{"formula": "SnSbAs2", "sg": "R3m", "case": "Bi substituting for Sn, 25% Bi", "xc": "v2-sregTM", "D(E) averaged from about 0.4 eV below to about 0.4 eV above EF [states/eV per atom]": 0.358}
{"formula": "Mo3Al2C", "sg": "P4132", "case": "Nb substituting for Mo, 1 in 12", "xc": "DFT-HSE06", "remark": "doubtful: the cells may differ in a second way, such as a distortion that only some of them made, so their differences needn't come from the stated change", "D(E) averaged from about 0.4 eV below to about 0.4 eV above EF [states/eV per atom]": 0.437}
{"formula": "rhombohedral La8As3PSe4", "sg": "R-3m", "case": "Cl_Se defect (site 1 of 2), 1 in 8", "xc": "r²SCAN+rVV10", "D(E) averaged from about 0.4 eV below to about 0.4 eV above EF [states/eV per atom]": 0.437}
{"formula": "1T-TiSe2", "xc": "DFT-HSE06", "D(E) averaged from about 0.4 eV below to about 0.4 eV above EF [states/eV per atom]": 0.162}
{"formula": "trigonal Nb3V2CN4", "sg": "P3m1", "xc": "DFT-HSE06", "D(E) averaged from about 0.4 eV below to about 0.4 eV above EF [states/eV per atom]": 0.291}
{"formula": "orthorhombic intermetallic SrMg2Au", "sg": "Cmcm", "case": "La_Sr defect, 1 in 8", "xc": "r²SCAN+SOC", "D(E) averaged from about 0.4 eV below to about 0.4 eV above EF [states/eV per atom]": 0.519}
{"formula": "tetragonal intermetallic Ca2Pt3CuAl4", "sg": "P-4m2", "xc": "rev-vdW-DF2", "D(E) averaged from about 0.4 eV below to about 0.4 eV above EF [states/eV per atom]": 0.503}
{"formula": "hexagonal intermetallic SrZn5", "sg": "P6/mmm", "case": "Ga_Zn defect (6-fold site), 1 in 30", "xc": "DFT-r2SCAN", "D(E) averaged from about 0.4 eV below to about 0.4 eV above EF [states/eV per atom]": 0.347}